Computed values

| Compound | Space group | Method | avg. NN distance at the Sr site (9 neighbors) [Å] |
|---|---|---|---|
| Sr2SeSO6 | Pm, monoclinic | DFT-PBEsol | 2.703 |